Calculated properties

subsurface interstitial N under the Al/Ru-terminated RuAl(110) surface (1.3 N atoms/nm², most stable site up to 2.15 Å deep) was studied in rev-vdW-DF2, where its vibrational frequency of N in the fixed host (lowest of three modes) equals 400 cm⁻¹, its vibrational frequency of N in the fixed host (middle of three modes) equals 457 cm⁻¹ and its vibrational frequency of N in the fixed host (highest of three modes) equals 616 cm⁻¹.
cobalt (P6₃/mmc, #194) ([2-1-13] tensile deformation with full transverse and shear relaxation) was studied in PBEsol (remark: past the first instability in PBEsol), where its lowest phonon frequency (over a small supercell's wavevectors without the translations, negative if imaginary, at 8.8% tensile strain) equals 1.36 THz and its lowest phonon frequency (over a small supercell's wavevectors without the translations, negative if imaginary, at 10% tensile strain) equals -0.26 THz.
Sc on Ti's site in anatase TiO2 (I41/amd) (charge 0, spin 1/2, about C2v symmetry, nucleus: O with 3 Ti at 1.92 to 2.00 Å, 2.69 Å from the atom with the most spin, mean of 4 alike) was studied in DD-PBE0 on HSE06 geometries (remark: a lower, rearranged state exists), where its isotropic ¹⁷O hyperfine coupling a equals -8.80 MHz, its axial ¹⁷O hyperfine coupling b (A∥ = a + 2b) equals -7.82 MHz, its quadrupole coupling eQVzz/h of ¹⁷O equals -1.14 MHz and its net spin on the atom (in its Voronoi cell) equals 0.045 electrons.
Within r2SCAN, Sr on Hf's site next to a vacancy of O in monoclinic HfO2 (P21/c) (on the O site with 3 Hf neighbours at a mean 2.08 Å, net spin 0 μB at charge +2 and 1 μB at charge +1, in a metastable form at charge +1) (remark: one charge is never the lowest (negative U)) is found to have a mass-weighted displacement ΔQ between the charge states (+2/+1) of 3.52 amu^½ Å and a largest displacement of an atom between the charge states (+2/+1) of 0.29 Å.
Within LAK on r2SCAN geometries, an In atom (bonded to 5 O; to 6 O without the defect; 2.45 Å from the defect) at an O vacancy holding two H (charge +2; as one H on metal and a hydroxyl; the missing O was bonded to 3 In and 1 Ga; nearest metals In at 2.1 Å, Ga at 2.2 Å, In at 2.2 Å, In at 2.5 Å and In at 3.4 Å) in amorphous In-Ga oxide (In:Ga = 3:1) (remark: such values missed their lab check, which had only other elements; a learned potential made the glass) is found to have a quadrupole coupling C_Q of ¹¹⁵In of -246 MHz.
Nitrogen replacing oxygen in rutile germanium dioxide (P4₂/mnm, #136) (overall spin moment 0 μB when the defect charge is +5, 1 μB when it is +4, metastable arrangement when it is +4) was studied in HSE06 (remark: it has rearranged away from the named sites; the same atoms are lower as another defect; an unsure charge correction; such energies were too low in their lab check), where its vertical photoionization energy (electron release from charge +4) equals 2.84 eV and its vertical emission energy if radiative (hole capture at charge +4) equals 0.93 eV.
Within r2SCAN, HfO₂ in the orthorhombic Pbcn structure with 3.12% Ca and 6.25% Ta substitution on the cation sublattice (zero pressure, one Hf₂₉Ta₂CaO₆₄ SQS) (remark: not checked against measurements) is found to have an energy relative to the polar Pca21 phase of 16.3 meV per formula unit.
diffusion of the pair of substitutional Cl and a vacancy on Si sites along the (103)[010] symmetric tilt grain boundary in C11b MoSi2 was studied in PBEsol (remark: not checked against measurements), where its migration barrier (along [010]) equals 2.07 eV, its migration barrier (along [-301]) equals 2.61 eV, its migration barrier in the easiest direction minus the bulk's equals 0.66 eV and its migration barrier in the easiest direction minus the bulk's, plus the segregation energy equals -0.83 eV.
Within r2SCAN on PBEsol geometries, randomly distributed Ga_Al substitutional defects in aluminum (Fm-3m, #225) (defect-to-lattice-site ratio 25.0:100) (remark: a cell changed shape, which a film might not allow) is found to have a density of states at the Fermi level of 0.39 states/(eV atom).
Within harmonic transition-state theory on RPBE//rev-vdW-DF2, the Si₂H₆* → SiH₃SiH₂* + H* step on a CoSi(100) slab with Co/Si termination and 2.6 acac per nm² already adsorbed (1.56 nm² cell, acac: acetylacetonate) is found to have a log10 of the backward rate constant in s⁻¹ (300 °C, per site at unit coverages) of 8.8 and a log10 of the reaction probability per collision from the gas (300 °C, if the layer doesn't block it) of -7.9.
An O atom (neighbours Zn at 1.90 Å (which has 4 O), In at 2.09 Å (6 O), In at 2.22 Å (6 O)) in amorphous In-Zn oxide (In:Zn = 5:1) (defect-free, quenched sample 6, 1 eV broadening, energy scale calibrated to ZnO's measured peak) was studied in r2SCAN with a full core hole (remark: such values missed their lab check; a learned potential made the glass), where its onset of the O K-edge absorption (where the cross-section reaches 0.25 Mb) equals 531.03 eV, its centroid of the O K-edge absorption (over 528 to 548 eV) equals 538.05 eV, its peak energy of the O K-edge absorption (1st of 3 peaks) equals 533.3 eV, its peak energy of the O K-edge absorption (2nd of 3 peaks) equals 536.4 eV and its peak energy of the O K-edge absorption (3rd of 3 peaks) equals 538.9 eV.
Within rev-vdW-DF2, the reaction CH3OH* → CH3O* + H* on Ru(0001) precovered with 1.3 hfac per nm² (1.59 nm² cell, hfac: hexafluoroacetylacetonate) (remark: not checked against measurements) is found to have a reaction energy (each species adsorbed separately) of -0.46 eV.
Hafnium diffusing by the vacancy mechanism in tantalum (Im-3m, #229) (substitutional on the Ta site, paired with V_Ta) was studied in PBEsol on r2SCAN geometries (remark: not checked against measurements), where its migration barrier (in all three dimensions) equals 0.83 eV, its top of the highest hop in which the guest moves (above the lowest guest-vacancy pair) equals 0.51 eV and its solute-vacancy binding energy (positive if they attract) equals 0.42 eV.
Within HSE06, beryllium replacing bismuth in paraguanajuatite (bismuth selenide) (chemical potentials referenced to the elemental phases) (remark: not checked against measurements) is found to have a formation energy with Fermi level in mid gap of 0.08 eV, a most stable charge with Fermi level in mid gap of -1 e, a formation energy with Fermi level at valence band top (charge +1) of 0.22 eV and a formation energy with Fermi level at valence band top (charge -1) of 0.50 eV.
Within r2SCAN on HSE06 geometries, Au on Ga's site in beta-Ga2O3 (C2/m) (charge -1, spin 1/2, on the Ga site with 6 O at a mean 2.00 Å, about C1 symmetry, nucleus: O with 3 Ga at 1.85 to 2.05 Å and 1 Au at 2.25 Å, 2.25 Å from the atom with the most spin) (remark: in a test radical the isotropic part was over 25% off the all-electron value) is found to have an isotropic ¹⁷O hyperfine coupling a of -67.1 MHz and an axial ¹⁷O hyperfine coupling b (A∥ = a + 2b) of -16.0 MHz.
Within r2SCAN+rVV10, the band of the Si-N stretch of NH2 bonded to Si (2 modes per cell) at the reacting site after the step N-H* + HfCp(NMe2)3 → N-Hf(C5H5)(NMe2)2* + HNMe2 on β-Si₃N₄(0001) covered with NH₂ (6.0 nm⁻²) and NH (6.0 nm⁻²) (cell area 1.5 nm²) (remark: such values missed their lab check in r2SCAN+rVV10; the product may have lower forms) is found to have a harmonic wavenumber (intensity-weighted mean) of 849 cm-1 and a harmonic wavenumber with D in place of H of 811 cm-1.
Ga on Si's site next to interstitial O in 4H-SiC (P63mc) (4H polytype, charge 0, spin 1/2, on the quasi-cubic site of Si, about Cs symmetry, nucleus: Si with 4 C at 1.86 to 1.89 Å, 4.46 Å from the atom with the most spin, mean of 2 alike) was studied in HSE06 (remark: the isotropic part lacks core polarization), where its principal ²⁹Si hyperfine value (smallest in size) equals -10.3 MHz, its principal ²⁹Si hyperfine value (middle in size) equals -10.5 MHz and its principal ²⁹Si hyperfine value (largest in size) equals -14.8 MHz.
Within r2SCAN, an O atom (bonded to 2 Ga and 1 Zn at 1.81 to 2.07 Å) in amorphous Ga-Zn-O with Ga:Zn = 5:1 (quenched sample no. 8, free of defects) (remark: such values missed their lab check; a learned potential made the glass) is found to have a quadrupole coupling C_Q of ¹⁷O of 4.79 MHz and a field-gradient asymmetry η of 0.58.
Within G0W0@ωB97X-D3(BJ)//ωB97X-D3(BJ), gaseous Ir(acac)(CO)2 (name: (acetylacetonato)dicarbonyliridium) (remark: not checked against measurements) is found to have a binding energy of occupied level 25 (counted from the highest, with levels of like energy grouped) of 19.8 eV, a binding energy of occupied level 26 (counted from the highest, with levels of like energy grouped) of 23.0 eV, a binding energy of occupied level 27 (counted from the highest, with levels of like energy grouped) of 24.3 eV, a binding energy of occupied level 28 (counted from the highest, with levels of like energy grouped) of 25.1 eV, a binding energy of occupied level 29 (counted from the highest, with levels of like energy grouped) of 31.9 eV and a binding energy of occupied level 30 (counted from the highest, with levels of like energy grouped) of 34.4 eV.
the decomposition of SiH₃Cl* to SiH₃* + Cl* over silicon-terminated tetragonal WSi₂(112) with preadsorbed fluorine (16.9 atoms/nm²) (surface cell area 1.24 nm²) was studied in RPBE//rev-vdW-DF2 (remark: the surface itself rearranges; the layer rearranges into a higher form than its reference, and a lower one may exist; the layer has a lower arrangement that the search missed; may include a further rebuilding of the surface), where its reverse activation barrier from the separately adsorbed products equals 3.46 eV.
The reaction Cr(CO)6 → Cr(CO)5* + CO (neutral ligand's displacement) on hydroxylated α-cristobalite SiO₂(101) with 4.9 single silanols per nm² (1.63 nm² surface cell) was studied in transition-state theory on RPBE//r2SCAN+rVV10 (remark: not checked against measurements), where its log10 of the rate of crossing the barrier in s⁻¹ (from the gas at 1 Torr, per free site, 100 °C) equals -25.2, its log10 of the rate of crossing the barrier in s⁻¹ (from the gas at 1 Torr, per free site, 200 °C) equals -19.4, its log10 of the rate of crossing the barrier in s⁻¹ (from the gas at 1 Torr, per free site, 300 °C) equals -15.6 and its log10 of the rate of crossing the barrier in s⁻¹ (from the gas at 1 Torr, per free site, 400 °C) equals -12.9.
Within HSE06 on r2SCAN geometries, Si3Ge (P-4m2) with B on 1.04% of the Si sites (3.8×10²⁰ cm⁻³) (ordered alloy, periodic array of neutral dopants, site beside 4 Si, at the undoped r2SCAN lattice, site symmetry -42m, no spin-orbit coupling) (remark: this method missed its lab check; another form is close in energy, and other methods may prefer it) is found to have an optical effective mass of the holes of 0.329 m_e and a unscreened plasma energy of 1.26 eV.
A boron self-interstitial in c-boron nitride (total magnetic moment 0 μB for q = +3 and 1 μB for q = +2) was studied in HSE06 (remark: one charge is never the lowest (negative U); one vibration describes it poorly; from an extrapolated curve; such values missed their lab check), where its Huang Rhys factor (charge +2, from the geometry of charge +3) equals 32.
An O atom (bonded to 4 Zn; 2.94 Å from the defect) at an O vacancy holding one H (charge +1; as H on metal; the missing O was bonded to 5 Zn; nearest metals Zn at 1.9 Å, Zn at 2.3 Å, Zn at 2.3 Å, Zn at 2.4 Å and Zn at 2.7 Å) in amorphous Ga-Zn oxide (Ga:Zn = 1:5) was studied in LAK on r2SCAN geometries (remark: such values missed their lab check; a learned potential made the glass), where its quadrupole coupling C_Q of ¹⁷O equals -0.55 MHz.